DFT results

We ran RPBE on Al2Ga6NP7 in Pm, no. 6 and found that its electron effective mass is 0.17 m0.
When InAlN2 in R-3m is calculated with DFT-PBE, the lowest ω_opt(Γ) (< 0 if imaginary) is 176.5 cm-1 and the average ε∞ is 7.579.
We ran PET-MAD-S 1.6 (machine-learned potential) on a sheet of PbSnO2 (+4% biaxial strain in its plane) and found that its strain-induced change in total energy is 26.08 meV/atom and its average in-plane stress σ2D (+ tensile, − compressive) is 2.539 N/m.
We ran PET-OMAD-S+D3(BJ) (machine-learned potential) on ordered InTe0.5Se0.5 in R3m, no. 160 and found that its K0 is 33 GPa.
We ran DFT-PBEsol on ordered Mo5Ge1.5Si1.5 in Fmm2, no. 42 and found that its density of states within about 0.4 eV of the Fermi energy is 0.641 states/eV per atom.
When the cobalt nickel silicide Co2NiSi6 in P-3m1, no. 164 ((0001)-plane biaxial strain: -1.2%) is calculated with DFT-PBEsol (remark: doubtful), the strain-induced change in total energy is 4.028 meV/atom.
We ran DFT-PBEsol on intermetallic FeNi in P4/mmm, no. 123 (using the FePt cell parameters) and found that its density of states within about 0.2 eV of the Fermi energy is 0.881 states/eV per atom, its spin polarization near the Fermi level is -57.94 % and its maximum spin magnetic moment on a single atom is 2.868 Bohr magnetons. In experiments on unstrained Fe0.5Ni0.5 (alloy, Fm-3m), the ordered moment is 2.54 μB (single crystal, for Fe, 300 K, disordered, neutron scattering).
We ran MACE-MPA-0 (machine-learned potential) on ordered Ba0.5Sr0.5RuO3 in Amm2, no. 38 and found that its average volume per atom is 13.2 Å³ per atom.
When intermetallic AgCu5Sn2 in Pm, no. 6 ((010)-plane biaxial strain: +2%) is calculated with PET-MAD-S 1.6 (machine-learned potential), the strain-induced change in total energy is 4.904 meV/atom and the mean in-plane stress σ∥ (positive = tensile) is 2.585 GPa.
We ran PBE0 on the tungsten molybdenum silicide WMo2Si6 in C222, no. 21 and found that its calculated band-gap energy is 1.12 eV.
We ran PET-MAD-S 1.6 (machine-learned potential) on ordered NbAs0.25P0.75 in Cc, no. 9 (Cc-ordered, unlike-pair fraction 50%) and found that its G_VRH is 95.75 GPa, its Young's modulus (Voigt–Reuss–Hill average) is 241.0 GPa, its max. Γ phonon freq. (computed cell) is 379.1 cm-1 and its ΔE vs. C2 order is -1.204 meV/atom.
We ran DFT-PBEsol on ordered Ta0.5Nb0.5W in P2/m, no. 10 ((001) in-plane biaxial strain of +2%, no out-of-plane cell relaxation) and found that its ⟨dNN⟩ is 2.777 Å, its distance from tungsten to the closest atom in its first coordination shell is 2.772 Å and its distance from W to its farthest first-shell neighbor is 2.842 Å.